BiLaSrTe [#123], start: HSE06 | G0W0 from HSE06 with spin-orbit coupling | G0W0 class margin 0.08 eV | E_inv (G0W0, negative for inverted bands) -0.50 eV